According to r²SCAN-D4//ωB97X-D3(BJ), the gas-phase dissociative ionization e⁻ + MoO2Cl(NEt2) → MoO2Cl + NEt2⁺ (rearranged) + 2 e⁻ (remark: not checked against measurements) has a thermodynamic threshold (T = 0 K) of 8.89 eV.

At the CCSD(T)//ωB97X-D3(BJ) level, electron-impact cracking of (CF3)2C=CH2 gas to H⁺ + (CF3)2CCH + 2e⁻ (parent molecule: hexafluoroisobutene) shows a thermodynamic threshold (T = 0 K) of 18.46 eV.

According to r²SCAN-D4//ωB97X-D3(BJ), the gas-phase dissociative ionization e⁻ + CuHCl → CuH + Cl⁺ + 2 e⁻ (remark: not checked against measurements; the double hybrid and the other functionals disagree) has a thermodynamic threshold (T = 0 K) of 15.70 eV.

At the B2GP-PLYP-D3(BJ)//ωB97X-D3(BJ) level, the reaction TaHCl3(g) + e⁻ → TaHCl2⁻(g) + Cl(g) (remark: not checked against measurements; a ground state's spin is unsure) shows a thermodynamic threshold (T = 0 K) of 3.63 eV.

According to ωB97M-V//ωB97X-D3(BJ), the gas-phase dissociative ionization e⁻ + AlMe2(CH2tBu) → AlMe(CH2tBu)⁺ + CH3 + 2 e⁻ (remark: not checked against measurements) has a thermodynamic threshold (T = 0 K) of 9.20 eV.

At the PBE0-D3(BJ)//ωB97X-D3(BJ) level, the gas-phase ion-pair formation e⁻ + CH2=CHCN → C2H3⁺ + CN⁻ + e⁻ (parent molecule: acrylonitrile) (remark: not checked against measurements) shows a thermodynamic threshold (T = 0 K) of 10.60 eV.

At the PBE0-D3(BJ)//ωB97X-D3(BJ) level, the gas-phase dissociative ionization e⁻ + BMe(NH2)2 → BMe(NH2)⁺ + NH2 + 2 e⁻ (remark: not checked against measurements) shows a thermodynamic threshold (T = 0 K) of 11.46 eV.

At the B2GP-PLYP-D3(BJ)//ωB97X-D3(BJ) level, the gas-phase dissociative ionization e⁻ + Si(NHMe) → Si + NHMe⁺ (rearranged) + 2 e⁻ (remark: not checked against measurements) shows a thermodynamic threshold (T = 0 K) of 10.10 eV.

At the B2GP-PLYP-D3(BJ)//ωB97X-D3(BJ) level, the gas-phase dissociative electron attachment e⁻ + GaMe2Cl → GaMeCl⁻ + CH3 (remark: not checked against measurements) shows a thermodynamic threshold (T = 0 K) of 1.32 eV.

At the ωB97M-V//ωB97X-D3(BJ) level, the gas-phase dissociative electron attachment e⁻ + SiBr4 → SiBr3 + Br⁻ (remark: not checked against measurements) shows a thermodynamic threshold (T = 0 K) of 0.52 eV.

According to PBE0-D3(BJ)//ωB97X-D3(BJ), the gas-phase dissociative ionization e⁻ + TaCl(OEt) → Ta(OEt) + Cl⁺ + 2 e⁻ (remark: not checked against measurements; a ground state's spin is unsure) has a thermodynamic threshold (T = 0 K) of 18.40 eV.

According to ωB97M-V//ωB97X-D3(BJ), the gas-phase dissociative electron attachment e⁻ + CHI3 → CI3 + H⁻ (remark: not checked against measurements) has a thermodynamic threshold (T = 0 K) of 3.14 eV.